DFT-PBE gives CsCuO2 (Cmcm) (-0.75% biaxial strain in the (001) plane) (remark: doubtful) a harmonic mean of the directional hole effective masses of 3.387 m₀. DFT-r2SCAN gives the zinc tin oxide Zn6SnO8 (Fm-3m) a harmonic mean of the directional hole effective masses of 0.845 m₀, an isotropic shear modulus μ (Hill approximation) of 63.45 GPa, a Young's modulus (Voigt–Reuss–Hill average) of 168.0 GPa, an elastic stiffness c11 of 214.6 GPa and an elastic stiffness c12 of 131.0 GPa. DFT-PBEsol predicts that Rh2O3 (R-3c) (-0.8% biaxial strain in the (0001) plane) has a harmonic mean of the directional hole effective masses of 2.339 m₀. DFT (LDA) gives the titanium tin sulfide TiSnS4 (I-4) a harmonic mean of the directional hole effective masses of 0.706 m₀, an isotropic shear modulus μ (Hill approximation) of 12.60 GPa, a Young's modulus (Voigt–Reuss–Hill average) of 31.82 GPa, an elastic stiffness c11 of 30.73 GPa and an elastic stiffness c12 of 10.84 GPa.